Calculated properties

Q: What does r2SCAN+rVV10 give for bare tetragonal SrTiO3(001), TiO2-ended, after 0.8 O per nm² were each replaced by 2 F (1.21 nm² cell) (remark: from a provisional projection)?
A: The average Ti-O back-bond ICOHP before surface modification (bonds that stay intact, surface Ti that receives 1 added F) is -4.63 eV and the average Ti-O back-bond ICOHP after surface modification (unbroken bonds, surface Ti with 1 added F) is -5.57 eV.